{"formula": "SnSSe", "sg": "I212121", "xc": "DFT (r2SCAN)", "enthalpy of formation [eV atom⁻¹]": -0.40}
{"formula": "Nb2WC2", "sg": "R3m", "xc": "OFR2", "enthalpy of formation [eV atom⁻¹]": -0.47}
{"formula": "SnSiO4", "sg": "C2221", "xc": "hybrid DFT (HSE06)", "remark": "doubtful: it includes the strain energy of another functional's geometry", "enthalpy of formation [eV atom⁻¹]": -2.16}
{"formula": "V4CN", "sg": "C2/m", "xc": "hybrid DFT (HSE06)", "remark": "doubtful: it includes the strain energy of another functional's geometry", "enthalpy of formation [eV atom⁻¹]": -0.84}
{"formula": "AgTaWMo", "sg": "Pm", "xc": "DFT (r2SCAN)", "enthalpy of formation [eV atom⁻¹]": 0.34}
{"formula": "La2IrGaSb", "sg": "P4/mmm", "xc": "DFT (r2SCAN)", "enthalpy of formation [eV atom⁻¹]": -0.95}
{"formula": "Sb3AlN3P", "sg": "P3m1", "xc": "SOGGA", "remark": "doubtful: it relaxed to a cell whose proportions differ from the given one's by over 8%", "enthalpy of formation [eV atom⁻¹]": 0.15}
{"formula": "CaSiPAs", "sg": "I212121", "xc": "DFT-PBEsol", "enthalpy of formation [eV atom⁻¹]": -0.62}
{"formula": "InSbSe2", "sg": "P4/mmm", "xc": "hybrid DFT (HSE06)", "remark": "doubtful", "enthalpy of formation [eV atom⁻¹]": -0.23}
{"formula": "ZrNbCN", "sg": "P21/m", "xc": "r²SCAN+D3(BJ)-ATM", "enthalpy of formation [eV atom⁻¹]": -1.29}
{"formula": "scandium oxysulphide", "sg": "P63/mmc", "xc": "DFT (r2SCAN)", "enthalpy of formation [eV atom⁻¹]": -3.36, "experimental value": "formation enthalpy = -1828 kJ/mol, or -3.789 eV/atom (hexagonal, 298 K)"}
{"formula": "Ba2LiMgAu4Zn4", "sg": "C2/m", "xc": "PET-OMat-S (machine-learned potential)", "enthalpy of formation [eV atom⁻¹]": -0.52}
{"formula": "In2PAs", "sg": "C2/m", "xc": "DFT-PBEsol", "enthalpy of formation [eV atom⁻¹]": -0.08}
{"formula": "Pb2CdSnTe4", "sg": "P4mm", "xc": "TPSS", "remark": "doubtful: it includes the strain energy of another functional's geometry", "enthalpy of formation [eV atom⁻¹]": -0.33}
{"formula": "In2AgSn2", "sg": "P3m1", "xc": "hybrid DFT (HSE06)", "remark": "doubtful: it includes the strain energy of another functional's geometry", "enthalpy of formation [eV atom⁻¹]": 0.10}
{"formula": "Sc2MoN4", "sg": "Fddd", "xc": "r²SCAN+SOC", "enthalpy of formation [eV atom⁻¹]": -1.28}
{"formula": "AlBrI2", "sg": "P-1", "xc": "PET-OMAD-S+D3(BJ) (machine-learned potential)", "enthalpy of formation [eV atom⁻¹]": -1.06}
{"formula": "Cu2As", "sg": "Immm", "xc": "DFT (LDA)", "enthalpy of formation [eV atom⁻¹]": 0.06}
{"formula": "BeCu2SnSeS3", "sg": "P1", "xc": "DFT (r2SCAN)", "enthalpy of formation [eV atom⁻¹]": -0.60}
{"formula": "Mg3PtGa3Ge2", "sg": "P-62m", "xc": "r²SCAN+rVV10", "enthalpy of formation [eV atom⁻¹]": -0.39}
{"formula": "Ag2CdGeS2Se2", "sg": "C2", "xc": "DFT (r2SCAN)", "enthalpy of formation [eV atom⁻¹]": -0.41}
{"formula": "BaSr3CaO5", "sg": "Cm", "xc": "hybrid DFT (HSE06)", "enthalpy of formation [eV atom⁻¹]": -2.72}
{"formula": "CuHgTlTe3", "sg": "Cm", "xc": "PET-OMAD-S (machine-learned potential)", "enthalpy of formation [eV atom⁻¹]": -0.09}
{"formula": "ZrAuCu", "sg": "P-6m2", "xc": "MACE-MPA-0 (machine-learned potential)", "enthalpy of formation [eV atom⁻¹]": -0.37}